{"compound": "CoPtNi", "space_group": "P3m1", "system": "(11-20) surface, 6.5 Å film", "method": "EAM (force field)", "surface energy per unit area [J/m²]": 2.47}
{"compound": "O2Sn", "space_group": "No. 152", "system": "gallium dopant on a tin site, x_Ga = 16.7%", "method": "DFT-HSE06", "calculated width of the largest electronic gap close to E_F [eV]": 2.573, "calculated gap between the highest occupied and lowest unoccupied levels [eV]": 2.573, "cell spin magnetic moment [Bohr magnetons]": 1, "maximum atom-resolved spin moment [Bohr magnetons]": 0.463, "experiment": "O2Sn (P42/mnm): band gap = 3.6 eV (n-type)"}